DFT results

Calculations on the Co_Hf defect in baddeleyite-type hafnium oxide (charge -2, spin 3/2, about C1 symmetry, nucleus: Hf with 7 O at 1.97 to 2.29 Å, 3.84 Å from the atom with the most spin) with DD-PBE0 on HSE06 geometries yield a net spin within the atom's Voronoi cell of 0.004 electrons. Calculations on Au on Si's site in β-Si3N4 (P63/m) (charge +1, spin 1, about C1 symmetry, nucleus: Au with 4 N at 1.94 to 2.14 Å, part of the defect, 1.94 Å from the atom with the most spin) with PBEsol on HSE06 geometries yield a net spin within the atom's Voronoi cell of 0.352 electrons. Calculations on the Pt_Si defect in silicon (Si) (charge -1, spin 1/2, about C1 symmetry, nucleus: Si with 4 Si at 2.35 to 2.38 Å, 3.76 Å from the atom with the most spin) with DD-PBE0 on HSE06 geometries (remark: not the lowest state that a search found; the ground state is unsure) yield a net spin within the atom's Voronoi cell of 0.026 electrons. With PBEsol on HSE06 geometries, we obtain for a nearest-neighbor N_C–N_i pair in 4H-silicon carbide (4H polytype, charge +1, spin 1/2, on the quasi-cubic site of C, about Cs symmetry, nucleus: Si with 1 N at 1.72 Å and 3 C at 1.84 to 1.90 Å, 2.51 Å from the atom with the most spin) a net spin within the atom's Voronoi cell of 0.024 electrons.